DFT results

r2SCAN run on CsNaHgF6 in P312, (11-20) surface, 8.9 Å film finished: electron affinity = 7.74 eV
r2SCAN run on Mn4GeS8 in F-43m, (001) surface, 4.6 Å film finished: density of states within about 0.2 eV of the Fermi energy = 0.329 states/eV per atom, spin polarisation in the vicinity of the Fermi level = 87.12 %, highest spin magnetic moment among all atomic sites = 3.855 μB
HSE06 run on monoclinic Zr2HfBa3P6 in C2/m finished: E_form = -1.30 eV atom⁻¹
r2SCAN run on hexagonal RhIrMg4Ge2 in P-6m2, (11-20) surface, 10.7 Å film finished: surface energy = 1.29 J m-2
r2SCAN run on tetragonal Ga5Fe in I4/mcm, In substitutional on Ga (2-fold site), 1 in 20 (remark: doubtful) finished: spin polarisation in the vicinity of the Fermi level = -32.70 %, net magnetic moment of the simulation cell (spin only) = 6.663 μB, highest spin magnetic moment among all atomic sites = 1.838 μB
M05-2X run on rhombohedral VZnLa2O6 in R-3, neutral vanadium on the La site, 30-atom cell finished: net magnetic moment of the simulation cell (spin only) = 5 μB, highest spin magnetic moment among all atomic sites = 1.874 μB
HSE06 run on MgZn2-type Ru2Y (remark: doubtful: it includes the strain energy of another functional's geometry) finished: E_form = -0.34 eV atom⁻¹
PBEsol run on orthorhombic ordered Cd0.75Zn0.25S in Amm2, neutral S-site vacancy (next to 2 Cd and 2 Zn), 32-atom cell, from the pure elements finished: formation energy E_f = 3.05 eV
r2SCAN run on TaNbTe8 in P422 finished: maximum phonon frequency at Γ (simulation cell) = 215.1 cm-1
r2SCAN run on monoclinic In2Li2SiS6 in Cc finished: calculated largest energy gap near the Fermi level = 2.648 eV, calculated energy of the lowest unoccupied state relative to the highest occupied state = 2.648 eV; vs expt.: band gap 3.61 eV
r2SCAN+D3(BJ)+SOC run on monoclinic Sr5N2S2 in C2/m, (1 0 0) surface, 11.3 Å film finished: electron affinity = 1.93 eV
r2SCAN run on tetragonal Cs2SCl4Br2 in I4/mmm, (1 0 1) surface, 11.9 Å film finished: electron affinity = 4.10 eV
HSE06 run on tetragonal W3Ta2 in P4/mmm finished: calculated band gap = 0.00 eV
r2SCAN+rVV10 run on HfW2Fe9 in R-3m finished: density of states within about 0.4 eV of the Fermi energy = 0.670 states/eV per atom, spin polarisation in the vicinity of the Fermi level = 6.96 %, highest spin magnetic moment among all atomic sites = 2.558 μB
SOGGA11 run on monoclinic VNb2CN2 in Pm, P substitutional on C (site 1 of 2), 1 in 4 finished: density of states within about 0.4 eV of the Fermi energy = 0.467 states/eV per atom
HSE06 run on B2 ZnSc finished: density of states within about 0.2 eV of the Fermi energy = 0.581 states/eV per atom, mean magnitude of the group velocity on the Fermi surface = 5.555 10⁵ m/s
HSE03+SOC run on trigonal Y2CF2 in P-3m1, (11-20) surface, 10.9 Å film finished: calculated band gap = 1.66 eV
r2SCAN run on tetragonal Ru4VSc3 in P4/mmm, (1 1 0) surface, 6.6 Å film finished: mean nearest-neighbour (NN) spacing = 2.606 Å, geometric slab thickness excluding atomic radii = 4.705 Å, smallest interatomic separation = 2.432 Å
MACE-MPA-0 (machine-learned potential) run on cubic GaFeMnCr in F-43m, Cu substitutional on Mn, 1 in 8 finished: energy of substitution = 0.63 eV
r2SCAN run on rhombohedral NiIrSi4 in R-3m finished: density of states within about 0.4 eV of the Fermi energy = 0.219 states/eV per atom
r2SCAN run on rhombohedral Al4NiCo15Sc4 in R3m finished: lattice parameter along the a axis = 9.500 Å, c-axis length = 11.90 Å
rVV10 run on monoclinic Sn2Ti2NbS10 in C2/m finished: lowest q = 0 optical phonon frequency ν_opt (minus sign if imaginary) = -82.98 cm-1
PBEsol run on orthorhombic PdCs2TeSe in Pmc2_1 finished: ε(0) = 10.9
optB86b-vdW run on triclinic Al2In5As7 in P1, neutral In on the As site (site 6 of 7), 28-atom cell finished: calculated energy of the lowest unoccupied state relative to the highest occupied state = 0.000 eV
PBEsol run on orthorhombic Co3Ru2 in Immm finished: density of states within about 0.2 eV of the Fermi energy = 1.305 states/eV per atom, spin polarisation in the vicinity of the Fermi level = -28.85 %, isotropic shear modulus μ (Hill approximation) = 136.4 GPa, Hill-averaged Young's modulus = 347.6 GPa, highest spin magnetic moment among all atomic sites = 1.471 μB, polycrystalline Poisson's ratio ν (Hill average) = 0.274
PET-OMat-S (machine-learned potential) run on zinc blende InAs in F-43m, Ca substitutional on In, 1 in 16 finished: energy of substitution = -0.47 eV
r2SCAN run on Cd2ZnSeTe2 in Cm, P substituting for Se, 1 in 6 finished: calculated largest energy gap near the Fermi level = 1.268 eV, calculated energy of the lowest unoccupied state relative to the highest occupied state = 0.000 eV
LDA run on trigonal Ag3RbTe2 in P-3m1, neutral Ag-site vacancy, 36-atom cell finished: net magnetic moment of the simulation cell (spin only) = 1 μB, highest spin magnetic moment among all atomic sites = 0.498 μB
OFR2 run on Nb3IrPt2 in P4/mmm (remark: doubtful: it includes the strain energy of another functional's geometry) finished: E_form = -0.65 eV atom⁻¹
HSE06 run on tetragonal Al5Ta4 in I4/mmm, (1 1 0) surface, 12.5 Å film (remark: doubtful: it includes the strain energy of another functional's geometry) finished: surface energy = 2.56 J m-2
HSE06 run on monoclinic Nb2ScO6 in P2_1/c, (0 0 1) surface, 5.7 Å film finished: density of states within about 0.2 eV of the Fermi energy = 0.176 states/eV per atom
HISS run on In4P3As in P3m1, (11-20) surface, 8.4 Å film (remark: doubtful: it includes the strain energy of another functional's geometry) finished: surface energy = 0.63 J m-2